Calculated properties

## iridium monosilicide [#62], Br bound to the Ir vacancy, Br adjacent to 6 Si and 1 Ir
r2SCAN results
shortest Br-Si distance: 2.37 Å
shortest Br-Ir distance: 2.45 Å
distance of Br from the nearest ideal Ir site (a vacated one): 0.59 Å

## cubic rocksalt (B1) GaN with lithium and silicon substituting 4.17% and 8.33% of the cations, respectively, fully relaxed Ga42Si4Li2N48 supercell, one special quasi-random structure
HSE06 on r2SCAN+rVV10 geometries results
remark: not checked against measurements
highest filled level relative to the wurtzite phase's (aligned at the anions): -0.35 eV
lowest empty level relative to the wurtzite phase's (aligned at the anions): -1.22 eV

## aqueous conversion of [Y(C2H3O2)2(H2O)5]⁺ (tricapped trigonal prismatic, singlet, ligand bound by 4 carboxyl O) to [Y(C2H3O2)2(H2O)4]⁺ (dodecahedral, singlet, ligand bound by 4 carboxyl O), balanced by liquid water; ligand, in any protonation state: acetate
r2SCAN-D4/SMD//B3LYP-D4 with no outer waters results
remark: not checked against measurements
standard Gibbs energy change at 25 °C: 0.4 kJ/mol

## alpha-aluminum oxide [#167], chromium-for-aluminum substitution, charge -1, spin 2, about C1 symmetry, nucleus: Cr with 6 O at 1.97 to 2.20 Å, part of the defect and with the most spin
HSE06 results
remark: transition-metal guests' couplings missed their lab check; the orbital term is left out, and may be large
principal ⁵³Cr hyperfine value (smallest in size): 22.4 MHz
principal ⁵³Cr hyperfine value (middle in size): 27.4 MHz
principal ⁵³Cr hyperfine value (largest in size): 45.9 MHz
core-polarization part of the isotropic ⁵³Cr hyperfine coupling: 51.5 MHz

## cubic diamond (carbon), tin-aluminum pair (Sn_C–Al_C), charge 0, spin 1/2, about Cs symmetry, nucleus: Al with 9 C at 1.76 to 2.25 Å and 1 Sn at 2.32 Å, part of the defect, 1.76 Å from the atom with the most spin
DD-PBE0 on HSE06 geometries results
remark: the isotropic part lacks core polarization
isotropic ²⁷Al hyperfine coupling a: -48.1 MHz
axial ²⁷Al hyperfine coupling b (A∥ = a + 2b): 8.31 MHz

## clean Co(0001), Mg atom (bonded to 3 C, and to 3 Co of the surface) of intact adsorbed MgCp2, 1.19 nm⁻² coverage
PBEsol ΔSCF on r2SCAN+rVV10 geometries results
remark: its lab check passed, but had no case like this; partly dissociated, with a bond stretched by over 18%; its calibration, in a metal, may not carry over; at best metastable, as a reacted form is lower
core-level Mg 2p3/2 binding energy (from the Fermi level, calibrated to one measured line): 49.93 eV

## a-InZnO (In:Zn = 1:3), Zn atom (bonded to 4 O; 3.92 Å from the defect) at an O vacancy with one H 2.1 Å away (charge -1; as H on metal; the missing O was bonded to 2 In and 2 Zn; the metals nearest to the vacant site are Zn at 1.7 Å, In at 2.0 Å, Zn at 2.3 Å, In at 2.6 Å and Zn at 2.6 Å)
HSE06 on r2SCAN geometries results
remark: such values missed their lab check; a learned potential made the glass; it may ionize in a larger cell; metals trap two of the electrons, and in HSE06 such forms are almost never as stable as charge +1
quadrupole coupling C_Q of ⁶⁷Zn: -29.8 MHz

## bare Ge(100) in the p(2×2) buckled-dimer reconstruction, O atom (bonded to Mo) of intact adsorbed MoOCl4, 0.78 nm⁻² coverage
r2SCAN+rVV10 results
remark: at best metastable, as a reacted form is lower
bond length O-Mo: 1.63 Å
height above the adsorbate-free surface's top heavy atom: 3.5 Å